Calculations on B12Ga3IK3S12Sm in P6_322, No. 182 (calculated at 300 K) with r²SCAN yield a wavenumber below which modes carry 50% of the heat in a polycrystal with 100 nm grains of 57 cm-1 and a wavenumber below which modes carry 90% of the heat in a polycrystal with 100 nm grains of 192 cm-1. Calculations on CsO12Se2V3 in P6_3, No. 173 (calculated at 300 K) with r²SCAN yield a wavenumber below which modes carry 50% of the heat in a polycrystal with 100 nm grains of 46 cm-1 and a wavenumber below which modes carry 90% of the heat in a polycrystal with 100 nm grains of 250 cm-1. Calculations on zirconium tetrafluoride (ZrF4) in P2_1/c, No. 14 (calculated at 300 K) with r²SCAN yield a wavenumber below which modes carry 50% of the heat in a polycrystal with 100 nm grains of 75 cm-1 and a wavenumber below which modes carry 90% of the heat in a polycrystal with 100 nm grains of 210 cm-1. With r²SCAN, we obtain for GaGeO3 in P-31m, No. 162 (calculated at 600 K) a wavenumber below which modes carry 50% of the heat in a polycrystal with 100 nm grains of 91 cm-1 and a wavenumber below which modes carry 90% of the heat in a polycrystal with 100 nm grains of 215 cm-1.